Computed values

[SCAN+rVV10] SrCaSn2O6 [No. 123]: formation energy = -2.47 eV/atom
[r2SCAN meta-GGA] MgCd2HgS4 [P3m1], on the lattice of MgCd2HgSe4: elastic constant C33 = 64.40 GPa, elastic constant C44 = 17.17 GPa, Poisson's ratio (Hill average) = 0.245, longitudinal speed of sound in a polycrystal = 3.687 km/s, transverse speed of sound in a polycrystal = 2.141 km/s, elastic Debye temperature = 231.8 K
[DFT (PBEsol)] Ag2AsOF5 [No. 44], (001) biaxial strain, ε = -2%: calculated smallest direct gap = 1.201 eV
[r2SCAN meta-GGA] K2CdSnI6 [R3], +2% biaxial strain in the (0001) plane, other dimensions held: hole mass (harmonic mean over directions) = 0.821 m_e, energy relative to the unstrained cell = 4.285 meV/atom, mean in-plane stress, positive in tension = 0.807 GPa
[r2SCAN meta-GGA] Cr2NiAu [No. 123], uniaxial [110] strain of +2.4%: volume = 14.2 Å³/atom
[optB88-vdW] CaLaN [No. 129]: lowest optical phonon at the zone centre (negative if imaginary) = 70.19 cm⁻¹
[r2SCAN meta-GGA] Sc2In2P3F3 [No. 5]: onset of strong absorption (10 per μm) = 1.807 eV, reflectance at 589 nm = 33.31 %, refractive index at 589 nm = 3.518, extinction coefficient at 589 nm = 0.830, refractive index at 193 nm = 1.386, extinction coefficient at 193 nm = 1.482
[LAK] Ge2Si5C [No. 156]: calculated band gap = 0.00 eV